Computed values

PBEsol ΔSCF on r2SCAN+rVV10 geometries predicts that a surface Hf atom (bonded to 6 O, and to S of the adsorbate; 3.3 Å below the adsorbate-free surface's top heavy atom) beside intact adsorbed MeSH on am-HfO<sub>2</sub> with a surface OH concentration of 6.7 per nm² (coverage 0.84 × 10¹⁴ cm⁻²) (remark: its lab check passed, but had no case like this; one small patch, and a learned potential made the glass; less sure for a transition metal in a compound) has a Hf 4f7/2 chemical shift referenced to the substrate's own Hf 4f7/2 line of 0.19 eV.